First-principles data

Task: estimate the r2SCAN result for N in fcc Cu at the Σ = 11 symmetric tilt boundary, GB plane (332), rotation axis [11̄0] (most stable interstitial site, solute coverage of 1 atom per 1.20 nm²) (remark: this method missed its lab check).
Answer: impurity segregation energy, bulk Cu interstitial site as zero (negative = exothermic segregation) -0.72 eV

Task: estimate the PBEsol result for oxygen at the coincidence-lattice interface of copper (111) with the tantalum-terminated (0001) face of WC-type TaN (one solute per 0.66 nm² of interface, lattice-matched at 4:3 surface cells with a 30° twist, mismatch strain of -0.6% and -0.6% taken up by TaN) (remark: not checked against measurements; an idealized interface, with no sites tried inside the TaN).
Answer: E_seg at the most stable segregation site, relative to an interstitial site in bulk Cu (negative if bound) -2.74 eV